First-principles data

monoclinic NpSbTe₄ (space group #12) by r²SCAN+rVV10 → electrons per atom (filled shells, Te 5s) 1.8, band centre from the Fermi level (filled shells, Te 5s) -10.33 eV, electrons per atom (filled shells, Te 5p) 4.2, band centre from the Fermi level (filled shells, Te 5p) -1.82 eV